Calculated properties

Compound; Space group; Case; Functional; Result
Tl3TaS4; I-43m; Ta-site Mo (Mo_Ta), substituted fraction x = 1/4; PBEsol; substitution energy 2.09 eV
(010) TlInTiF6 surface; Cm; 12.1 Å slab; r2SCAN; "mean NN distance 2.028 Å; height difference between the highest and lowest nuclei in the film 11.69 Å; shortest interatomic contact 1.808 Å"